Computed values

Task: estimate the G0W0 from HSE06 (with r2SCAN's spin-orbit coupling added) result for Sc2ZnSe4 in Fd-3m (start: HSE06).
Answer: lowest direct HSE06+G0W0 bandgap with SOC 1.57 eV and minimum direct gap minus fundamental gap (G0W0 on HSE06, with spin-orbit coupling) 0.00 eV

Q: What does G0W0 from HSE06 (with r2SCAN's spin-orbit coupling added) give for InCdAsS in R3m (start: HSE06)?
A: The lowest direct HSE06+G0W0 bandgap with SOC is 1.06 eV and the minimum direct gap minus fundamental gap (G0W0 on HSE06, with spin-orbit coupling) is 0.00 eV.

Task: estimate the G0W0 from HSE06 (with r2SCAN's spin-orbit coupling added) result for Ga5Sc3O12 in Ia-3d (start: HSE06).
Answer: lowest direct HSE06+G0W0 bandgap with SOC 6.54 eV and minimum direct gap minus fundamental gap (G0W0 on HSE06, with spin-orbit coupling) 0.00 eV

Q: What does G0W0 from HSE06 (with r2SCAN's spin-orbit coupling added) give for BeHg3Se4 in I-42m (start: HSE06)?
A: The lowest direct HSE06+G0W0 bandgap with SOC is 0.96 eV and the minimum direct gap minus fundamental gap (G0W0 on HSE06, with spin-orbit coupling) is 0.00 eV.

Task: estimate the G0W0 from HSE06 (with r2SCAN's spin-orbit coupling added) result for Ti4La4BaO15 in P3c1 (start: HSE06).
Answer: lowest direct HSE06+G0W0 bandgap with SOC 5.21 eV and minimum direct gap minus fundamental gap (G0W0 on HSE06, with spin-orbit coupling) 0.06 eV